Calculated properties

HSE06 predicts that the (La_{Ca} + La_{Ca}) complex in CaF2 (Fm-3m, no. 225) has a trap level Et − Ev (2+/+) of 7.65 eV, a trap depth Ec − Et (2+/+) of 1.80 eV, a trap level Et − Ev (+/0) of 7.98 eV and a trap depth Ec − Et (+/0) of 1.47 eV.
r2SCAN gives the (110) surface of full-Heusler Co2TiGe (outermost layer Co2TiGe, subsurface Co2TiGe) an electron work function of 4.38 eV.
HSE06 gives the (Zr_{Si} + C_{O}) complex in quartz (SiO2) (P3221, no. 154) (remark: C_O–Zr_Si(+3) has rearranged away from the named sites; C_O–Zr_Si(+3) may not be converged) a defect magnetic moment μ in the q = +3 state of 1 μB.
r2SCAN predicts that the (001) surface of Ti3Se4 (C2/m, no. 12) (outermost layer a half layer of Se, subsurface a half layer of Ti, a half layer of Se and Ti) has an isotropic part of the surface stress tensor (positive for tension) of 0.3 N/m.
r2SCAN+rVV10 predicts that MgHg4Te5 (I-4m2) has a computed minimum direct band gap of 0.10 eV and a computed band gap with SOC of 0.00 eV.
HSE06 gives the point defect Ge_{P} in MgP2 (P43212, no. 96) (8b position, fractional coordinates 0.2, 0.72, 0.44) a trap level Et − Ev (+/0) of 0.40 eV, a trap depth Ec − Et (+/0) of 1.76 eV, a trap level Et − Ev (0/-) of 1.15 eV and a trap depth Ec − Et (0/-) of 1.00 eV.
r2SCAN gives the (0001) surface of RbK2TbV2O8 (P-3m1, no. 164) (outermost layer a half layer of Rb, subsurface O, from the bulk band edges) (remark: 4f levels left out) an ionization energy of 6.25 eV.
HSE06 predicts that the (110) surface of CoSbS (P213, no. 198) (outermost layer a half layer of S, subsurface Co, from the bulk band edges) has an electron affinity (EA) of 4.09 eV.
HSE06 predicts that the point defect Zr_{Sc} in wolframite-type ScNbO4 (remark: further charges may be stable) has a zero-phonon line (ZPL) for hole capture at q = 0 of 4.45 eV, a reorganization energy for hole capture by the q = 0 defect of 0.92 eV, a mean phonon energy ħω for hole capture at q = 0 of 84 meV, a lower bound on the electron–phonon coupling strength (Huang–Rhys S) for hole capture at defect charge 0 of 11.0, a classical hole capture barrier (q = 0) of 3.38 eV and a vertical emission energy for radiative hole capture by the 0 state of 3.53 eV.
r2SCAN+rVV10 predicts that the (100) surface of C2H2F3KO4S (P21/c, no. 14) (outermost layer F, subsurface F and H, from the bulk band edges) has an electron affinity (EA) of 0.67 eV.
r2SCAN with HSE06 band edges gives the point defect La_{Rh} in perovskite LaRhO3 a trap level Et − Ev (+/0) of 0.29 eV and a trap depth Ec − Et (+/0) of 1.84 eV.
r2SCAN+U gives the (10-11) surface of huntite-type LaFe3(BO3)4 (outermost layer O, subsurface O and B, from the bulk band edges) an ionization energy of 6.72 eV.
DD-RSH-CAM gives the point defect As_{Ge} in GeS2 (I-42d, no. 122) a trap level Et − Ev (+/0) of 2.42 eV, a trap depth Ec − Et (+/0) of 2.01 eV, a trap level Et − Ev (0/-) of 2.45 eV and a trap depth Ec − Et (0/-) of 1.97 eV.
r2SCAN+rVV10 predicts that ordered In0.5Ga0.5F2 (C2/c, no. 15) has a monolayer thickness between outermost atomic centers of 3.04 angstrom, an interlayer spacing in the crystal of 5.90 angstrom and a min. interlayer contact length of 3.47 angstrom.
r2SCAN gives the dilute point defect B_{Si} in Nb3Si (I-4, no. 82) a dissolution energy at saturation of 0.82 eV and a solute-induced volume change of -7.3 Å³ per solute atom.
r2SCAN gives the (013) surface of La3Y2Mg3 (Immm, no. 71) (outermost layer Y, subsurface Mg and, on the other side, outermost layer La, subsurface La and La) a γ_avg of 0.92 J/m² and a mean surface stress (fxx + fyy)/2 (tension positive) of 0.9 N/m.